Calculated properties

With RPBE + dilute-defect thermodynamics, we obtain for iridium silicide (IrSi) (Pnma) (0.2 at.% excess Ir) (remark: the same calculation in r2SCAN missed its lab check on diffusion in compounds; the perfect crystal would probably distort at 0 K; a lower path may exist; the crystal distorts easily, so it may depend on the cell; may not be converged with the cell's size) an effective activation energy at 300 °C of diffusion by the Ir vacancy, formation plus migration (along b) of 5.26 eV, an effective activation energy at 300 °C of diffusion by the Si antisite-vacancy pair, formation plus migration (along b) of 9.53 eV and an effective activation energy at 300 °C of diffusion by the divacancy, formation plus migration (along b) of 4.24 eV.
Calculations on the decomposition of surface-bound CH3C(N)CH2O to surface-bound CH3C(CH2)N and oxygen adatom on Cu(111) with harmonic transition-state theory on optB88-vdW//rev-vdW-DF2 (remark: the same calculation in rev-vdW-DF2 missed its lab check on barriers) yield a log10 of the forward rate constant in s⁻¹ (200 °C) of 1.1, a log10 of the forward rate constant in s⁻¹ (300 °C) of 3.1, a log10 of the forward rate constant in s⁻¹ (400 °C) of 4.5 and a log10 of the backward rate constant in s⁻¹ (300 °C, per site at unit coverages) of 8.0.
Calculations on the dissociation of adsorbed HF into adsorbed F and H on Co(0001) with rev-vdW-DF2 yield a F-H distance in the transition state (breaking bond) of 1.33 Å, a magnitude of the transition state's imaginary frequency (rigid slab) of 990 cm-1, a net Bader charge on the adsorbate in the transition state of -0.51 e and a zero-point correction to the forward barrier of -0.14 eV.
With r2SCAN+rVV10, we obtain for the reaction [C6H4N3]* + RuO4 → [C6H4N3]O2RuO2* at a full inhibitor layer of benzotriazole (bound by benzotriazole + OH* → C6H4N3* + H2O; 2.1 per nm²), less one molecule per cell, on OH-terminated amorphous SiO2 (4.1 OH nm⁻²) (1.45 nm² cell) (remark: not checked against measurements; a higher saddle may lie on the way; an unconfirmed saddle; one patch of a glass that a learned potential made; the reference layer relaxed to a lower form; the slab has a lower form) a transition-state energy (relative to the separated reactants) of 0.28 eV and an activation barrier (from the adsorbed state) of 0.77 eV.
With PBE0-D3(BJ), we obtain for gaseous BiFCl2 a dipole moment of 4.16 D, a HOMO energy of -9.05 eV, a calculated HOMO-LUMO gap of 6.92 eV, a zero-point energy of 9.9 kJ/mol, a standard entropy at 298 K of 347 J/(mol K) and a harmonic wavenumber of the strongest infrared band of 575 cm-1.
Calculations on an In atom (bonded to 7 O; to 6 O without the defect; 2.89 Å from the defect) at interstitial H (charge -1; as a hydroxyl; nearest metals Ga at 2.7 Å, Zn at 2.7 Å, In at 2.9 Å, In at 2.9 Å and In at 3.1 Å) in amorphous In-Ga-Zn oxide (In:Ga:Zn = 2:2:1) with r2SCAN meta-GGA (remark: such values missed their lab check, which had only other elements; a learned potential made the glass; metals trap two of the electrons, and in HSE06 such forms are almost never as stable as charge +1) yield a quadrupole coupling C_Q of ¹¹⁵In of -138 MHz and a field-gradient asymmetry η of 0.26.
With HSE06-D3(BJ)//r2SCAN+rVV10, we obtain for the reaction Si2H5* + H* → SiH2* + SiH4(g) (elimination from an adsorbed fragment; the group's SiH3 leaves with the other site's H, and its Si atom bonds to that site) at the two atoms of one dimer (Si-Si2H5 and Si-H) on otherwise H-terminated Si(001)-(2×1) (2.36 nm² cell) (remark: not checked against measurements) a reaction energy (to the separated products) of 1.49 eV, a reaction energy (to the adsorbed products, before desorption) of 1.14 eV and a desorption energy of the gaseous product of 0.34 eV.
With rev-vdW-DF2, we obtain for surface decomposition of CH2OH* to HCHO* + H* on the Si termination of NbSi2(10-12) a O-H distance in the transition state (breaking bond) of 1.44 Å, a magnitude of the transition state's imaginary frequency (rigid slab) of 1252 cm-1, a net Bader charge on the adsorbate in the transition state of -1.14 e and a zero-point correction to the forward barrier of -0.20 eV.
Calculations on a surface Ti atom (bonded to 7 Si, and to F of the adsorbate; level with the adsorbate-free surface's top heavy atom) beside intact adsorbed SiF4 on TiSi2(001) (Strukturbericht C54, clean surface) (coverage 0.64 per nm²) with RPBE ΔSCF on r2SCAN+rVV10 geometries (remark: its lab check passed, but had no case like this; the thin slab distorts; the surface is metastable, as it has a lower form; a bond of the surface opens) yield a core-level Ti 2p3/2 binding-energy shift (relative to the substrate's own line) of 0.72 eV.
With HSE06 hybrid DFT, we obtain for an In-on-Zr substitution (In(Zr)) in monoclinic ZrO2 (net spin 1 μB at charge 0 and 0 μB at charge -1) (remark: the same atoms are lower as another defect; from an extrapolated curve; such values missed their lab check) a relaxation energy (charge 0, from the geometry of charge -1) of 1.16 eV and a Huang Rhys factor (charge 0, from the geometry of charge -1) of 30.
Calculations on the electron-impact fragmentation of InBrI gas into the cation InI⁺ and the atomic anion Br⁻ with r2SCAN-D4//ωB97X-D3(BJ) (remark: not checked against measurements) yield a thermochemical threshold energy at 0 K of 7.15 eV.
With PBE0-D3(BJ)//ωB97X-D3(BJ), we obtain for the gas-phase dissociation Se(iPr)Cl → Se(iPr) + Cl (remark: not checked against measurements) a bond dissociation energy at 0 K of 2.75 eV.
Calculations on an In atom (bonded to 5 O and 1 H; to 6 O without the defect; 1.89 Å from the defect) at an O vacancy holding one H (charge -1; as H on metal; the missing O was bonded to 3 In and 1 Ga; nearest metals In at 1.6 Å, In at 1.7 Å, In at 2.5 Å, In at 3.3 Å and In at 3.4 Å) in amorphous In-Ga-Zn oxide (In:Ga:Zn = 4:1:1) with r2SCAN meta-GGA (remark: such values missed their lab check, which had only other elements; a learned potential made the glass; it may ionize in a larger cell; metals trap two of the electrons, and in HSE06 such forms are almost never as stable as charge +1) yield a quadrupole coupling C_Q of ¹¹⁵In of 121 MHz and a field-gradient asymmetry η of 0.75.
Calculations on one impact of a neutral 66 eV Ar atom on (0001) plane of graphite (incident along the normal, on a line that passes 0.70 Å from C at the top and 0.72 Å from C at the top, slab at 0 K) with r2SCAN molecular dynamics (remark: the whole top sheet rose, which only so small a cell allows; one trajectory, not a mean) yield a kinetic energy of the atoms that stay (at the run's end, after 701 fs) of 24.51 eV, a gain in potential energy (at the run's end, after 701 fs) of 21.36 eV and an energy carried off by the damping that stands for the surrounding solid (at the run's end, after 701 fs) of 21.07 eV.
Calculations on a ferroelectric Pca2_1 Hf0.5Zr0.5O2(111) film sandwiched between Ru(0001) electrodes under short-circuit conditions (6 cation planes thick, ordered alloy, hcp Ru strained to fit the film, abrupt single-domain model, polarization counted from cubic fluorite, with 1/2 N added for each outermost cation at its top interface, polarized away from the top interface, planes counted from the interface that the polarization points away from) with r2SCAN+rVV10 (remark: not checked against measurements) yield a mean cation Bader charge in cation plane 1 of 2.63 e, a mean cation Bader charge in cation plane 2 of 2.67 e, a mean cation Bader charge in cation plane 3 of 2.67 e, a mean cation Bader charge in cation plane 4 of 2.67 e, a mean cation Bader charge in cation plane 5 of 2.67 e and a mean cation Bader charge in cation plane 6 of 2.53 e.
With optB88-vdW//rev-vdW-DF2, we obtain for the reaction Ir(EtCp)(cod)* → Ir(cyclo[C(CHCH3)CHCHCHCH])(cod)* + H* on Ir(111) precovered with 1.2 (EtCp) per nm² (1.61 nm² cell, cod: 1,5-cyclooctadiene) (remark: the same calculation in rev-vdW-DF2 missed its lab check on clean surfaces' barriers; the barrier may be too high, as the path starts above the reactants' lowest state; any barrier to entering the layer is left out) an energy of the transition state relative to the gas-phase reactant of -0.49 eV.
With PBE0-D3(BJ)//ωB97X-D3(BJ), we obtain for the gas-phase dissociative ionization e⁻ + MoFCl5 → MoCl5 + F⁺ + 2 e⁻ (remark: not checked against measurements) a thermochemical threshold energy at 0 K of 20.14 eV.
Calculations on the gas-phase dissociative electron attachment e⁻ + GeH3(NHMe) → GeH3⁻ + NHMe with CCSD(T)//ωB97X-D3(BJ) (remark: not checked against measurements) yield a thermochemical threshold energy at 0 K of 1.70 eV.
Calculations on the reaction C4H9S* → C4H9* + S* at a full inhibitor layer of butanethiol (bound by BuSH → C4H9S* + ½ H2; 5.6 per nm²) on bare TiN(100) surface (1.78 nm² cell) with transition-state theory on r2SCAN+rVV10 (remark: this method missed its lab check on layers' densities and losses) yield a log10 of the prefactor of the forward reaction in s⁻¹ (250 °C) of 13.6 and a log10 of the rate constant of the forward reaction in s⁻¹ (250 °C) of -8.9.
Calculations on an O atom (bonded to 1 In and 3 Zn at 1.97 to 2.17 Å) in amorphous InGaZnO_x (In/Ga/Zn molar ratio 3/1/2) (defect-free, quenched sample 5) with HSE06 on r2SCAN geometries (remark: such values missed their lab check; a learned potential made the glass) yield a quadrupole coupling C_Q of ¹⁷O of 1.85 MHz.
Calculations on the band of the wag of SiH2 bonded to Si (mixed with the wag of H bonded to two Si; one mode per cell) at the reacting site after the step Si2H6(g) → Si2H5* + H* (at the two atoms of one dimer (bare Si and bare Si)) on clean Si0.75Ge0.25(001)-2×1 (2.4 nm² cell) with r2SCAN+rVV10 (remark: not checked against measurements; this method's intensities are noisy on Si and Ge, and weak ones by twofold or more; the product may have lower forms) yield an infrared intensity (per cell, field normal to the surface) of 25 km/mol.
With optB88-vdW//rev-vdW-DF2, we obtain for the reaction Ti(CH3NCH2)(N(CH3)2)* → Ti(N(CH3)2)* + CH3NCH2* on Al-terminated Al3Ti(110) (remark: the same calculation in rev-vdW-DF2 missed its lab check; the program warned about an electronic state) an activation barrier from the adsorbed reactant of 1.57 eV.
With PBEsol on r2SCAN geometries, we obtain for Co on Ti's site in Ti2AlN (P63/mmc) (remark: not checked against measurements) a solution energy (against bulk Co and bulk Ti) of 2.66 eV.
Calculations on the transition state in the aqueous oxidation of the Si-Si bond of SiH(SiH3)2-SiH3 (a cluster model of silicon) by Cl2 (3 further explicit waters, etchant at 1 mol/L, one-step oxidation; at this point: Si-Cl forms, Si-O forms, Si-Si breaks, Cl-Cl breaks and H transfer) with B3LYP-D4/C-PCM yield a Si-Si distance (bond to the leaving group) of 2.432 Å, a magnitude of the imaginary frequency of 173 cm-1, a Si-Cl distance (forming bond) of 2.789 Å and an angle between the forming bond and the bond to the leaving group of 162 degrees.
With r2SCAN+rVV10, we obtain for a Si atom (in ClHSi; bonded to H and Cl, and to 2 O of the surface) of the adsorbed product of the step O-H* + O-SiHCl2* → (O)2SiHCl* + HCl (earlier: SiHCl3 binds at O-H and loses Cl as HCl) on α-Al2O3 (0001) (hydroxylated, bridging OH: 15.3 nm⁻²) (coverage 0.73 per nm²) (remark: the product may have lower forms) a bond length Si-H of 1.47 Å, a bond length Si-Cl of 2.10 Å, a shortest bond length Si-O (to the surface) of 1.62 Å, a longest bond length Si-O (to the surface) of 1.64 Å and a height above the adsorbate-free surface's top heavy atom of 1.2 Å.
Calculations on the reaction CH2CCH* → CHCCH* + H* on Si-terminated hexagonal MoSi2(10-11) with RPBE//rev-vdW-DF2 yield an activation barrier from the adsorbed reactant of 0.69 eV.
Calculations on adsorbed Mo(C2H4)Br3 on Mo(110) with RPBE//rev-vdW-DF2 (remark: the same calculation in rev-vdW-DF2 missed its lab check; some starts fell apart, so it may be short-lived) yield a formation energy (against Mo(s), HBr(g), CH4(g) and H2(g)) of -2.02 eV.
Calculations on the intrinsic I_1 fault on the (0001) plane in beryllium oxide (BeO) (P6_3mc) (under 2% tensile biaxial strain in the plane, repeated every 50 Å) with HSE06 on r2SCAN geometries (remark: not checked against measurements) yield a calculated band gap narrowing of 0.031 eV, a valence band edge relative to the perfect crystal's of 0.009 eV, a conduction band edge relative to the perfect crystal's of -0.022 eV and a calculated band gap without the fault of 9.124 eV.
Calculations on In–As bond cleavage in InCl2(H2O)-AsH2 (a cluster model of InAs) by HF in aqueous solution (3 further explicit waters, etchant at 1 mol/L, a path on which the metal first binds the new group) with PBE0-D3(BJ)/SMD//B3LYP-D4 (remark: this method missed its lab check; the vibrations don't confirm a saddle; includes the metal's uptake of water; the metal may hold too few waters) yield a Gibbs energy of the third transition state relative to the separated reactants (In-As breaks, 25 °C) of 55.1 kJ/mol.
With r2SCAN meta-GGA, we obtain for H at an interstitial site (H(i)) in c-BN (neutral, 1 unpaired electron) a distance from H to N (the nearest N) of 1.07 Å, a stretching force constant between H and N (the nearest N) of 14.9 eV/Å², a distance from H to B (the nearest B) of 1.29 Å, a stretching force constant between H and B (the nearest B) of -1.3 eV/Å², a distance from H to B (the 2nd to 4th nearest B) of 2.01 Å and a stretching force constant between H and B (the 2nd to 4th nearest B) of 3.8 eV/Å².
With ωB97M-V//ωB97X-D3(BJ), we obtain for the gas-phase dissociation WO2Br⁻ → WO2⁻ + Br (remark: not checked against measurements; includes a large, rough spin-orbit shift) a dissociation energy at 0 K of 4.57 eV.
With a collision-limit estimate on CCSD(T)//PBE0-D3(BJ), we obtain for the gas-phase reaction BMe2(hmds) → BMe2 + hmds (hmds: bis(trimethylsilyl)amido) (remark: not checked against measurements) a log10 of an upper bound on the high-pressure rate constant in s⁻¹ (200 °C) of -37.5, a log10 of an upper bound on the high-pressure rate constant in s⁻¹ (300 °C) of -27.1 and a log10 of an upper bound on the high-pressure rate constant in s⁻¹ (400 °C) of -19.9.